crystal, space group, case, method, remark, result
Si, -, "fluorine-nitrogen pair (Fᵢ–N_Si), charge 0, C1 but nearly Cs symmetry, atom: the defect's F, with 1 Si as neighbours", DFT (r2SCAN), -, "largest wavenumber from the one-atom partial Hessian (rest of the lattice frozen) 697 cm⁻¹; Einstein wavenumber along the intermediate principal axis (all other atoms fixed) 117 cm⁻¹; ν̃_E (softest axis, all other atoms fixed) 105 cm⁻¹"
am-In₂O₃, -, "O atom (bonded to 3 In; 2.96 Å from the defect) at interstitial H (charge +1; as a hydroxyl; nearest metals In at 2.9 Å, In at 2.9 Å, In at 2.9 Å, In at 3.1 Å and In at 3.1 Å)", DFT (r2SCAN), "not checked against measurements; a learned potential made the glass; without the cell's charged background, about 0.2 eV higher per unit of positive charge; with the core hole its sign may differ", "ΔEB(O 1s, initial state) with respect to the pristine-film O average -0.32 eV; defect-induced initial-state shift in the O 1s binding energy of the same atom -0.06 eV"
interstitial F in amorphous In-Ga-Zn-O with an In:Ga:Zn atomic ratio of 4:1:1, -, "site of a twofold-coordinated fluoride anion at charge -1, F–In distances of 2.11 and 2.18 Å, Fermi energy at the conduction band edge, with respect to ½F₂", DD-PBE0, a learned potential made the glass; not checked against measurements; one site in one model, formation energy of the defect in the -1 charge state -3.55 eV
LiLaBi2, P4/nmm, r2SCAN structure, HSE06 + Boltzmann transport with a constant mean free path, "the same calculation in r2SCAN missed its lab check; without dispersion, so weakly bound layers or chains may lie too far apart; so anisotropic that a polycrystal's value can lie far from the mean", weak-field ordinary Hall coefficient at 295 K with the magnetic field along the a axis -19.6 ×10⁻¹⁰ m³/C; ordinary weak-field Hall coefficient at 295 K with the field along the c axis (negative for electron-like carriers) 5.45 ×10⁻¹⁰ m³/C; directionally averaged low-field Hall coefficient R0 at T = 295 K -11.3 ×10⁻¹⁰ m³/C
a-In-Ga-O (cation ratio In:Ga = 1:1), -, "Ga atom (bonded to 4 O at 1.80 to 1.96 Å), defect-free quenched configuration #3", HSE06 on r²SCAN geometries, such values missed their lab check; a learned potential made the glass, NQCC C_Q for Ga-71 24.4 MHz
"amorphous multicomponent oxide with In, Ga and Zn cations in a mole ratio of 2:1:2", -, "Zn atom (bonded to 4 O; 2.71 Å from the defect) at an O vacancy (charge +2; the missing O was bonded to 1 Ga and 3 Zn; nearest metals Ga at 2.1 Å, Zn at 2.2 Å, Zn at 2.3 Å, Zn at 2.7 Å and Zn at 3.2 Å)", DFT (r2SCAN), such values missed their lab check; a learned potential made the glass; includes a lasting rearrangement of the glass, C_Q(⁶⁷Zn) -30.5 MHz; asymmetry ηQ of the quadrupole coupling tensor 0.29
the reaction SiH3Cl* → SiH2Cl* + H* on Si-terminated C54-TiSi2(111) precovered with 17.6 Ti per nm², -, 1.36 nm² cell, r²SCAN+rVV10//rev-vdW-DF2, "the same calculation in rev-vdW-DF2 missed its lab check on clean surfaces' barriers; the program warned about an electronic state; the path may rise further; only an estimate, as no saddle converged; a reactant or product has no intact minimum; further bonds break past the saddle", ETS − E(gas-phase reactant) -0.56 eV
carbon-bridged OSG (SiCOH) with bridging CH₂:O = 1:3 (model Si₃₂C₁₆O₄₈H₃₂), -, one NH3 molecule, transition-state theory on r²SCAN on r²SCAN+rVV10 geometries, "not checked against measurements; the glass is a bond-switching model; may hold only below about 10^4 Pa; uncertain by an order of magnitude or more; a real film may be far more permeable; in some cells a lower path may be missing, or the top is approximate, as no saddle converged, or what the saddle joins is unconfirmed", "log₁₀[P/(mol m⁻¹ s⁻¹ Pa⁻¹)] for the dilute gas at 25 °C, 5-cell median -24.9"
the gas-phase dissociative ionization e⁻ + WO(OMe)2 → W(OMe)2⁺ + O + 2 e⁻, -, -, B2GP-PLYP-D3(BJ)//ωB97X-D3(BJ), not checked against measurements, 0 K thermochemical threshold energy 14.08 eV
AlN, "P6₃mc, #186", "WZ, [2-1-10] compression, other σij = 0", DFT (r2SCAN), past the first instability in r2SCAN, shortest interatomic distance d(Al–N) at the highest stress for pairs that were neighbours before straining 1.79 Å; longest Al-N distance at maximum stress among pairs that are neighbours in the undeformed lattice 1.83 Å
a-InGaZnO₄ obtained at a quenching rate of 270 K ps⁻¹, -, "Zn atom (bonded to 5 O at 1.99 to 2.35 Å), defect-free quenched configuration #5", HSE06 on r²SCAN geometries, such values missed their lab check; a learned potential made the glass, C_Q(⁶⁷Zn) 22.8 MHz
gaseous BBr3(thf), -, name: tribromo(tetrahydrofuran)boron, ωB97M-V without VV10//ωB97X-D3(BJ), not checked against measurements, isotropic static electronic polarizability 19.0 Å^3